{"compound": "rhombohedral PtNiO3", "space_group": "R3c", "system": "temperature: 300", "method": "DFT-r2SCAN", "four-phonon (4ph) share of scattering among the phonons responsible for heat transport at 300 K from the Peierls–Boltzmann equation in r2SCAN [%]": 2.4, "phonon MFP at 50% of cumulative κ_L at 300 K from the Boltzmann transport equation with r2SCAN [nm]": 234.3}
{"compound": "Hf4Zr6Co9AuSn2Bi8", "space_group": "P-4", "system": "temperature: 900, carriers: electrons, doping: 19", "method": "r2SCAN's bands with HSE06's correction to the gap (with spin-orbit coupling)", "calculated fundamental gap including spin–orbit effects [eV]": 1.17}
{"compound": "tetragonal scandium orthotantalate", "space_group": "P-421m", "method": "DFT-r2SCAN", "volume per atom [Å3/atom]": 12}
{"compound": "2H-copper aluminum dioxide", "space_group": "P63/mmc", "system": "temperature: 300", "method": "Boltzmann equation in r2SCAN+U", "average κ_lat (r2SCAN+U, 300 K) [W/(m K)]": 62.3, "lattice thermal conductivity along the least conductive direction at 300 K (BTE, r2SCAN+U) [W/(m K)]": 54.90, "ratio of κ_ph along the most conductive direction to that along the least conductive (300 K, Boltzmann equation, r²SCAN+U)": 1.41, "mean relative phonon linewidth at 300 K (BTE, r2SCAN+U) [%]": 1.43, "κ_C/(κ_P + κ_C) at T = 300 K (r2SCAN+U phonon BTE) [%]": 0.42, "measured": "CuAlO2 (delafossite, R-3m): thermal conductivity = 3.5 W/(m K) (298 K, bulk material)"}
{"compound": "NaTaSi2N4", "space_group": "P63/mmc", "method": "DFT-r2SCAN", "K_0 [GPa]": 163}
{"compound": "monoclinic Al6Ba4O13", "space_group": "C2", "method": "an optimally tuned hybrid with spin-orbit coupling", "calculated energy gap [eV]": 6.0}
{"compound": "tetragonal NbTiN2", "space_group": "P4/mmm", "method": "DFT-r2SCAN", "magnetization M [μB per atom]": 0.0}
{"compound": "monoclinic disodium trithiocarbonate", "space_group": "C2/c", "method": "DFT-r2SCAN", "mass per unit volume [g/cc]": 1.61, "energy above the lowest-energy combination of other phases [meV/atom]": 169, "cohesive energy (E_coh) [eV/atom]": 3.63}